Computed values

crystal & symmetry & method & result \\
\hline
Rb3Ca2BiO6 & #12 & HSE06 hybrid DFT & calculated least direct gap 3.34 eV; calculated band gap with spin-orbit coupling 3.24 eV; calculated least direct gap with spin-orbit coupling 3.36 eV \\
Na4MoO5 & P-1 & HSE06 hybrid DFT & calculated least direct gap 4.41 eV; calculated band gap with spin-orbit coupling 4.38 eV \\